DFT results

Task: estimate the DFT (PBEsol) result for phosphorus replacing arsenic (site 4 of 6) in BaAs2 (Pc, No. 7) (1 in every 24 substituted).
Answer: calculated width of the largest electronic gap close to EF 0.318 eV and calculated HOMO-LUMO energy gap ΔEHL 0.318 eV

Task: estimate the hybrid DFT (HSE06) result for S substituting for O (next to 1 Al) in Ca3Al2O6 (I4/mmm) (1 in 30) (remark: doubtful: it includes the strain energy of another functional's geometry).
Answer: substitution energy E_sub 3.19 eV

Q: What does AM05 give for a (010)-oriented surface of TiNbMoCo (Imm2, No. 44) (6.4 Å thick film)?
A: The WF is 3.93 eV.

Task: estimate the DFT (r2SCAN) result for a neutral missing niobium atom in Nb2FeB2 (P4/mbm, No. 127) (vs. pure elements, 30 atoms/cell) (remark: doubtful: it includes the strain energy of another functional's geometry).
Answer: E_form 5.22 eV

Q: What does DFT (PBEsol) give for a (10-11)-oriented surface of 2H-silver (4.4 Å thick film)?
A: The DOS within ~0.2 eV of EF is 0.317 states/eV per atom.

Q: What does DFT (PBEsol) give for oxygen replacing sulfur in a sheet of BiSF (14.3% O doping) (remark: doubtful)?
A: The ionization energy is 7.00 eV.

Task: estimate the DFT (PBEsol) result for the (110) surface of Nb5Mo (P4/mmm) (9.2 Å film).
Answer: WF 4.55 eV

Q: What does AM05 give for a neutral Ti vacancy (site 2 of 4) in ZrTi7N8 (Cmmm) (32-atom cell)?
A: The DOS within ~0.4 eV of EF is 0.376 states/eV per atom.

Q: What does hybrid DFT (HSE06) give for nitrogen replacing oxygen (4-fold site) in NaC2O2 (P21/c, No. 14) (6.25% N doping)?
A: The calculated width of the largest electronic gap close to EF is 2.089 eV, the calculated HOMO-LUMO energy gap ΔEHL is 2.089 eV, the total magnetic moment per cell is 1 μ_B and the max. atomic spin moment ms is 0.333 μ_B.

Q: What does HISS give for the (001) surface of VNbO4 (C2/m) (12.5 Å film) (remark: doubtful: this k-mesh is coarse for a metal)?
A: The electron affinity χ is 2.85 eV.

Task: estimate the DFT (r2SCAN) result for a (110)-oriented surface of Rh2CoAl (Fm-3m, No. 225) (6.3 Å thick film).
Answer: WF 4.75 eV

Task: estimate the DFT (r2SCAN) result for a neutral missing nitrogen atom (site 1 of 3) in ordered In0.6Ga0.4N (Imm2, No. 44) (vs. pure elements, 30 atoms/cell).
Answer: E_form 2.40 eV

Q: What does DFT (r2SCAN) give for a neutral V-on-Mn antisite in V5MnSi2 (P-4m2) (32-atom cell, from the pure elements)?
A: The E_form is 0.14 eV.

Task: estimate the r2SCAN+SOC result for the (010) surface of Ag2CdSiS3Te (Cm) (7.9 Å film) (remark: doubtful: it includes the strain energy of another functional's geometry).
Answer: surface energy σ 0.35 J/m^2

Q: What does hybrid DFT (HSE06) give for a (10-10)-oriented surface of Sc6RuGe2 (P-62m, No. 189) (18.7 Å thick film) (remark: doubtful: it includes the strain energy of another functional's geometry)?
A: The surface energy σ is 1.27 J/m^2.

Task: estimate the MS-PBEl result for Ti2TaMoC3 (P-1, No. 2).
Answer: calculated band gap 0.00 eV